Q: What does r2SCAN give for orthorhombic FeGa3N4 in Pmm2?
A: The largest atomic moment is 3.47 μB, the magnetisation is 0.00 T and the lead of parallel spins over the best other order is -299 meV per magnetic atom.

Task: estimate the r2SCAN result for orthorhombic BiGaO3 in Cmc21.
Answer: net moment 0.00 μB per atom